HSE06 at r²SCAN's lattice gives P on C's site next to a vacancy of C in 4H-SiC in P63mc (4H polytype, charge -1, C1 symmetry) (remark: the structure may be metastable in r2SCAN) a ⟨d(P–Si)⟩ over 3 Si neighbors of the defect P of 2.162 Å.

RPBE at r²SCAN's lattice gives an antimony–phosphorus defect pair (SbSi–PGe) in zinc-blende Si0.5Ge0.5 (ordered alloy phase, net charge 0, trigonal (C3v) defect symmetry) an average P–Si bond length (3 bonds of the defect P, 64-site supercell, single k-point) of 2.259 Å.